Calculated properties

Within r²SCAN, Co3SbTe3Se2 [P21] is found to have a volume of 20 Å³ per atom. Nb3Sb2Te5 [I-43m] was studied in r2SCAN+rVV10, where its density equals 8.06 g/cm³, its energy above competing phases equals -22 meV/atom and its cohesive energy equals 4.34 eV/atom.